DFT results

1. hexagonal Mo3 Te8 Ti1 [P-6m2, #187], neutral Ti interstitial, 36-atom simulation cell, with respect to the elemental phases: HSE (remark: doubtful: it includes the strain energy of another functional's geometry) defect formation energy 0.82 eV
2. Ge5Si7 [P2], neutral Ge vacancy (site 2 of 3), 48-atom cell, Ge-rich: SevenNet-l3i5 (machine-learned potential) defect formation energy 2.06 eV
3. orthorhombic As1 Mg1 Pd2 [Pnma, #62], neutral Mg antisite on the As site, 32-atom simulation cell, with respect to the elemental phases: r²SCAN defect formation energy 0.46 eV
4. trigonal Al2 C2 V3 W1 [P3m1, #156], neutral vanadium antisite on the Al site (next to 6 Al, 3 V and 3 W), 32-atom simulation cell, with respect to the elemental phases: r²SCAN+SOC (remark: doubtful: it includes the strain energy of another functional's geometry) defect formation energy 0.70 eV
5. orthorhombic C2 Hf1 Si1 [Pmc21, #26], neutral Si vacancy defect, 32-atom simulation cell, with respect to the elemental phases: HSE defect formation energy 4.97 eV
6. rhombohedral C1 S1 Y2 [R-3m, #166], neutral Cu in an interstitial position, 28-atom simulation cell, with respect to the elemental phases: r²SCAN defect formation energy 2.31 eV
7. hexagonal Cu6 Ga1 Zn1 [P-6m2, #187], neutral H in an interstitial position, 24-atom simulation cell, with respect to the elemental phases: AM05 (remark: doubtful: it includes the strain energy of another functional's geometry) defect formation energy 0.75 eV
8. GaAlAsSb [P-4m2], neutral As-on-Ga antisite, 32-atom cell, from the pure elements: r²SCAN defect formation energy 1.86 eV
9. tetragonal In4 Sb3 Se1 [I-42m, #121], neutral Se vacancy defect, 32-atom simulation cell, with respect to the elemental phases: HSE (remark: doubtful: it includes the strain energy of another functional's geometry) defect formation energy 1.00 eV
10. monoclinic Ge1 P2 Zr4 [P21/m, #11], neutral H in an interstitial position, 28-atom simulation cell, with respect to the elemental phases: r²SCAN defect formation energy -0.85 eV
11. Pb3CdSnS5 [Cm], neutral H interstitial, 30-atom cell, from the pure elements: r²SCAN defect formation energy 1.49 eV
12. InGa3Sb4 [Pm], neutral Sb vacancy (site 2 of 4), 32-atom cell, from the pure elements: r²SCAN+D3(BJ)-ATM (remark: doubtful: it includes the strain energy of another functional's geometry) defect formation energy 2.76 eV
13. tetragonal Cu2 Ga1 La1 Sn1 [P4/nmm, #129], neutral Ga antisite on the Sn site, 30-atom simulation cell, with respect to the elemental phases: PET-OMAD-S (machine-learned potential) defect formation energy 0.06 eV
14. trigonal ordered Sn0.75Ge0.25S0.25Se1.75 [P3m1, #156], neutral S antisite on the Sn site (site 3 of 3), 48-atom simulation cell, with respect to the elemental phases: rVV10 defect formation energy 1.82 eV
15. tetragonal ordered RuGe0.125Si0.875 [P4/mmm, #123], neutral Si vacancy defect (site 4 of 5), 32-atom simulation cell, with respect to the elemental phases: PET-OMat-S (machine-learned potential) defect formation energy 1.56 eV
16. monoclinic As5 Ga6 Sb1 [Pm, #6], neutral Ga vacancy defect (site 6 of 6), 48-atom simulation cell, with respect to the elemental phases: SOGGA (remark: doubtful: it includes the strain energy of another functional's geometry) defect formation energy 2.60 eV